According to HSE06 ΔSCF on r²SCAN+rVV10 geometries, a surface Ti atom (bonded to 5 O, and to N of the adsorbate; 1.6 Å below the adsorbate-free surface's top heavy atom) beside intact adsorbed NH3 on hydroxylated anatase TiO$_2$(001) surface (4.7 terminal OH/nm²) (areal coverage of 0.78 per square nanometer) (remark: the real surface's full reconstruction is left out; at best metastable, as a reacted form is lower; less sure for a transition metal in a compound) has a binding energy offset of the titanium 2p3/2 photoemission peak from the substrate's own peak of -0.13 eV. According to RPBE ΔSCF on r²SCAN+rVV10 geometries, a surface Ti atom (bonded to 5 N, and to Cl of the adsorbate; level with the adsorbate-free surface's top heavy atom; one of 4 alike) beside intact adsorbed GeCl4 on pristine TiN(100) (areal coverage of 0.86 per square nanometer) (remark: its lab check passed, but had no case like this; partly dissociated, with a bond stretched by over 18%) has a binding energy offset of the titanium 2p3/2 photoemission peak from the substrate's own peak of 0.23 eV.